reaction CH2(a) → CH(a) + H(a) on IrSi(011), Si termination, b < a < c axis convention by RPBE//rev-vdW-DF2 => activation barrier relative to the adsorbed reactant 1.28 eV
hydroxylated monoclinic ZrO2(-111), with 4.5 bridging OH per nm², reaction [C4H9S]* + Ru(EtCp)2 → EtCp* + [C4H9S]Ru(EtCp)* (Ru(EtCp)2 = bis(ethylcyclopentadienyl)ruthenium) at a full inhibitor layer of butanethiol (bound by BuSH + OH* → C4H9S* + H2O; 3.0 per nm²), less one molecule per cell,, 1.33 nm² cell by HSE06-D3(BJ)//r²SCAN+rVV10 (remark: not checked against measurements; the separated products may be too high) => overall reaction energy, separated reactants to separated products 3.00 eV
gas-phase dissociative electron attachment e⁻ + GeH3(NHMe) → GeH2(NHMe) + H⁻ by r²SCAN-D4//ωB97X-D3(BJ) (remark: not checked against measurements) => thermochemical onset at 0 K 2.55 eV
intermediate in the aqueous oxidation of the Ge-Ge bond of Ge(GeH3)(OH)2-GeH3 (a cluster model of germanium) by peracetic acid with HF, 3 further explicit waters, etchant at 1 mol/L, its parts already together, multistep oxidation; at this point: adduct by ωB97M-V/SMD//B3LYP-D4 => Wiberg bond index of the Ge–Ge bond to the leaving group 0.93, IAO net charge q(Ge) of the central atom 0.86 e, net atomic charge of the leaving Ge from IAO population analysis 0.29 e
lacunar spinel GaTa4Se8, r2SCAN-relaxed structure by r²SCAN + Boltzmann transport with a constant mean free path (remark: this method missed its lab check) => ordinary R_H at 295 K (low-field limit, negative if electron-like) -11.2 ×10⁻¹⁰ m³/C
Si–C bond-breaking reaction of Si(OH)3-CH2SiH3 (a cluster modeling SiC or SiCO) with OH⁻ in water, no further explicit waters, etchant at 1 mol/L, associative path by r²SCAN-D4/SMD//B3LYP-D4 (remark: this method missed its lab check; with so few waters the separated reactants lie too high, so the etchant seems too reactive) => Gibbs free energy barrier at 25 °C (largest rise from the reactants or any preceding minimum) 81.6 kJ mol⁻¹, base-10 logarithm of the per-bond Eyring rate in s⁻¹ at 25 °C and an etchant concentration of 1 mol L⁻¹ -1.5
gas-phase dissociation W(tBu)F5 → W(tBu)F4 + F by r²SCAN-D4//ωB97X-D3(BJ) (remark: not checked against measurements) => bond cleavage energy at 0 K 4.59 eV
a-InGaZnO (In:Ga:Zn = 4:1:1), Zn atom (bonded to 4 O and 1 H; to 4 O without the defect; 2.01 Å from the defect) at interstitial H (charge -1; as H on metal; nearest metals In at 1.9 Å, Zn at 2.0 Å, In at 2.0 Å, Ga at 3.2 Å and In at 3.5 Å) by r²SCAN (remark: such values missed their lab check; a learned potential made the glass; usually not the lowest form at this charge) => ⁶⁷Zn C_Q -16.3 MHz, EFG tensor asymmetry 0.57